Computed values

Formula	Symmetry	Theory	Remark	Energy of mixing from V3Te2 and V3Se2 in the I4/mmm structure [meV/atom]
ordered V3Te0.5Se1.5	Amm2	vdW-DF3-opt2	doubtful: it includes the strain energy of another functional's geometry	4.908